{"formula": "dried amorphous SiO2, with strained, exposed Si and 1.4 free OH per nm²", "case": "reaction Si2H6 → SiH2(SiH3)* + H* (opening one of the surface's Si-O bonds), 1.45 nm² cell", "xc": "r2SCAN+rVV10", "remark": "one patch of a glass that a learned potential made; the slab has a lower form", "Si-O distance at the transition state (a bond that the reaction forms) [Å]": 2.06, "H-Si distance at the transition state (a bond that the reaction forms) [Å]": 1.58, "Si-H distance at the transition state (a bond that the reaction breaks) [Å]": 1.66, "O-Si distance at the transition state (a bond that the reaction breaks) [Å]": 1.89, "lower bound on the transition state's imaginary frequency [cm-1]": 185, "zero-point correction to the transition-state energy (relative to the separated reactants) [eV]": 0.10}